When Fe on the Ga site adjacent to Ca on the Ga site in GaN (charge +1, spin 5/2, about Cs symmetry, nucleus: Ga with 4 N at 1.94 to 1.97 Å, 3.17 Å from the atom with the most spin, mean of 2 alike) is calculated with PBEsol on HSE06 geometries (remark: the ground state is unsure; not a gapped ground state in this method; the isotropic part lacks core polarization), the isotropic ⁶⁹Ga hyperfine coupling a is 9.24 MHz and the axial ⁶⁹Ga hyperfine coupling b (A∥ = a + 2b) is 1.11 MHz.

When Tc on the Ga site in β-Ga2O3 in C2/m, No. 12 (charge +2, spin 1, on the Ga site with 6 O at a mean 2.00 Å, about C1 symmetry, nucleus: Ga with 6 O at 1.91 to 2.18 Å, 3.17 Å from the atom with the most spin) is calculated with HSE06 hybrid DFT (remark: the isotropic part lacks core polarization), the isotropic ⁶⁹Ga hyperfine coupling a is 29.7 MHz and the axial ⁶⁹Ga hyperfine coupling b (A∥ = a + 2b) is 1.50 MHz.

We ran DD-PBE0 on HSE06 geometries on an As vacancy adjacent to Si on the As site in GaAs (charge +1, spin 1/2, about Cs symmetry, nucleus: Ga with 1 Si at 2.35 Å and 2 As at 2.42 Å, 4.32 Å from the atom with the most spin) (remark: this charge is never the stable one; the isotropic part lacks core polarization) and found that its isotropic ⁶⁹Ga hyperfine coupling a is 13.8 MHz and its axial ⁶⁹Ga hyperfine coupling b (A∥ = a + 2b) is 12.1 MHz.

When Ga on the Zr site in monoclinic ZrO2 (charge +1, spin 1, about C1 symmetry, nucleus: Ga with 5 O at 1.89 to 2.13 Å, part of the defect, 2.13 Å from the atom with the most spin) is calculated with r2SCAN on HSE06 geometries (remark: a lower, rearranged state exists; the isotropic part lacks core polarization; in a test radical the isotropic part was over 25% off the all-electron value), the isotropic ⁶⁹Ga hyperfine coupling a is -47.8 MHz and the axial ⁶⁹Ga hyperfine coupling b (A∥ = a + 2b) is 0.59 MHz.

We ran r2SCAN on HSE06 geometries on C on O's site next to Ga on Al's site in alpha-Al2O3 in R-3c (charge +3, spin 1/2, about C1 symmetry, nucleus: Ga with 5 O at 1.91 to 2.05 Å and 1 C at 2.12 Å, part of the defect, 2.12 Å from the atom with the most spin) (remark: the isotropic part lacks core polarization; in a test radical the isotropic part was over 25% off the all-electron value) and found that its isotropic ⁶⁹Ga hyperfine coupling a is 78.4 MHz and its axial ⁶⁹Ga hyperfine coupling b (A∥ = a + 2b) is 18.0 MHz.